We ran r²SCAN+rVV10 on a neutral Se-site vacancy in ordered W0.75Mo0.25Se2 in #187 (selenium-rich environment, 2h position, fractional coordinates 1/3, 2/3, 0.44) and found that its E_f is 3.05 eV.
When a neutral B-site vacancy in PuTcB2 in #62 (B-rich) is calculated with DFT (r2SCAN), the E_f is 2.29 eV.
We ran DFT (r2SCAN) on a neutral Se vacancy in chalcopyrite CuAlSe2 in I-42d (Se-rich) and found that its E_f is 3.45 eV.
We ran DFT (r2SCAN) on a neutral Ta vacancy in Sc4TaRh5 in P4/mmm (Ta-rich) and found that its E_f is 0.89 eV.